hydroxylated m-HfO2(-111) with 2.3 terminal OH, 2.3 bridging OH and 2.3 H2O per nm², C atom (bonded to 2 H, O and C) of intact adsorbed EtOH, coverage 0.76 per nm² by r²SCAN on r²SCAN+rVV10 geometries => ground-state partial charge on C from Bader analysis 0.46 e, final-state Bader charge of C, including the core-hole charge -0.62 e, adsorbate's uptake of Bader electrons in response to core ionisation (overstates the charge transfer) 0.13
bare Ge(100) slab with p(2×2) dimer buckling, C atom (bonded to H, C and N; C-C 1.36 Å, C-N 1.38 Å) of intact adsorbed pyrrole, coverage 0.78 per nm² by r²SCAN on r²SCAN+rVV10 geometries (remark: less sure, as electrons probably drifted into a level that the hole pulls down) => final-state Bader charge of C, including the core-hole charge -0.79 e, adsorbate's uptake of Bader electrons in response to core ionisation (overstates the charge transfer) 0.31
4H-SiC, F_C-Ge_Si associate, 4H polytype, charge -1, on the C site with 4 Si at 1.88 to 1.90 Å and the Si site with 4 C at 1.88 to 1.89 Å by r2SCAN meta-GGA => Bader charge of one C atom 3.6 Å from the defect center -2.79 e, Bader charge of one Si atom 4.1 Å from the defect center 2.77 e, Bader charge of one Si atom 5.0 Å from the defect center 2.74 e, Bader charge of one C atom 5.5 Å from the defect center -2.79 e, Bader charge of one C atom 5.6 Å from the defect center -2.79 e
α-quartz SiO2(0001) with 9.7 geminal silanols per nm², C atom (in C6H20AlN3; bonded to 3 H and N; C-N 1.48 Å; one of 5 alike) of reacted Al(NMe2)3 (turned into C6H20AlN3 (with H2 from the slab, on O)), coverage 0.70 per nm² by r²SCAN on r²SCAN+rVV10 geometries (remark: other products may be lower) => ground-state partial charge on C from Bader analysis 0.32 e, final-state Bader charge of C, including the core-hole charge -0.78 e, adsorbate's uptake of Bader electrons in response to core ionisation (overstates the charge transfer) 0.08, spread of the C 1s initial-state shifts across like atoms (highest minus lowest) 0.94 eV